DFT results

ordered Hf₀.₅Zr₀.₅O₂ [Pc], Y dopant on a Zr site complexed with a N dopant on an O site, polar orthorhombic phase, Hf and Zr in alternate (001) planes, charge +1, spin 1/2, on the O site with 2 Hf and 1 Zr at a mean 2.11 Å, about C1 symmetry, nucleus: Hf with 6 O at 2.01 to 2.20 Å and 1 N at 2.16 Å, 2.16 Å from the atom with the most spin by HSE06 hybrid DFT (remark: the isotropic part lacks core polarization) → principal ¹⁷⁷Hf hyperfine value (smallest in size) -11.0 MHz, principal ¹⁷⁷Hf hyperfine value (middle in size) -12.3 MHz, principal ¹⁷⁷Hf hyperfine value (largest in size) -12.4 MHz
ferroelectric orthorhombic HfO₂, O vacancy defect complexed with an Al dopant on a Hf site, charge 0, spin 1/2, on the O site with 4 Hf at a mean 2.18 Å, about C1 symmetry, nucleus: Hf with 6 O at 2.03 to 2.22 Å, 3.5 Å from the atom with the most spin by HSE06 hybrid DFT (remark: hardly checked against measurements for such a metal; the electron may be partly the host's own; the orbital term is left out, and may be large; the isotropic part lacks core polarization) → principal ¹⁷⁷Hf hyperfine value (smallest in size) 94.6 MHz, principal ¹⁷⁷Hf hyperfine value (middle in size) 100 MHz, principal ¹⁷⁷Hf hyperfine value (largest in size) 132 MHz